{"compound": "BaSr2CoO5", "space_group": "I4/mcm", "method": "r²SCAN+U", "root-mean-square displacement of Ba along one axis at 0 K [Å]": 0.038, "root-mean-square displacement of Sr along one axis at 0 K [Å]": 0.040, "root-mean-square displacement of Co along one axis at 0 K [Å]": 0.038, "root-mean-square displacement of O along one axis at 0 K [Å]": 0.066}
{"compound": "barium strontium gold oxide (BaSr4Au2O8)", "space_group": "I4/mmm, No. 139", "system": "at 600 kelvin", "method": "r²SCAN", "lattice thermal conductivity along the a axis within a single 100 nm grain [W/(m K)]": 1.7, "lattice contribution to the thermal conductivity along b within one grain of size 100 nm [W/(m K)]": 1.7, "c-axis lattice thermal conductivity of a single 100 nm grain [W/(m K)]": 2.1}
{"compound": "zinc-blende GeSi", "space_group": "F-43m", "method": "r²SCAN", "hole Fröhlich polaron binding energy [meV]": 0.0, "Fröhlich polaron binding energy E_p (electron) [meV]": 0.0}
{"compound": "zirconium iridium silicide (Zr2IrSi2)", "space_group": "P4/mbm, No. 127", "method": "r²SCAN", "phonon energy at which the cumulative resistivity at 77 K reaches 50% of its total [meV]": 16}
{"compound": "Ag2HgS3SnTe", "space_group": "Cm, No. 8", "method": "r²SCAN + spin-orbit coupling", "remark": "The undoped crystal's own electrons and holes change the coefficient by 10 μV/K or more up to 10¹⁹ per cm³ at 300 K, up to 10²⁰ at 600 K and up to 10²⁰ at 900 K, and the second set's often at heavier doping and lower temperature too. Those values, of which some even have their sign reversed, hang on the gap, and on giving electrons and holes the same relaxation time. r2SCAN usually makes a gap too narrow. HSE06 gives these bands a gap of 0.66 eV", "300 K undoped thermopower along the axis of third-highest σ [μV K⁻¹]": -234, "600 K undoped thermopower along the axis of third-highest σ [μV K⁻¹]": -158, "900 K undoped thermopower along the axis of third-highest σ [μV K⁻¹]": -142}
{"compound": "Sm2Tc2O7", "space_group": "Fd-3m", "method": "r²SCAN", "average vibrational frequency of the samarium atoms [cm⁻¹]": 128, "average vibrational frequency of the technetium atoms [cm⁻¹]": 244, "average vibrational frequency of the oxygen atoms [cm⁻¹]": 428}
{"compound": "TlC3H2S", "space_group": "P-1, No. 2", "system": "electron carriers", "method": "r²SCAN + spin-orbit coupling", "thermoelectric power at 600 K and a carrier density of 1e+18 cm⁻³ [μV K⁻¹]": -616, "thermoelectric power at 600 K and a carrier density of 1e+19 cm⁻³ [μV K⁻¹]": -420, "thermoelectric power at 600 K and a carrier density of 1e+20 cm⁻³ [μV K⁻¹]": -241, "thermoelectric power at 600 K and a carrier density of 1e+21 cm⁻³ [μV K⁻¹]": -97}
{"compound": "barium gallium molybdenum oxide (Ba2GaMoO6)", "space_group": "I4/mmm, No. 139", "method": "r²SCAN+U", "phonon cutoff frequency [cm⁻¹]": 770, "average phonon frequency [cm⁻¹]": 302, "Debye characteristic temperature from the first moment of the phonon spectrum [K]": 579, "largest phonon band gap [cm⁻¹]": 49, "vibrational zero-point energy [meV per atom]": 56.2, "isochoric specific heat capacity (298 K) [J/g·K]": 0.381}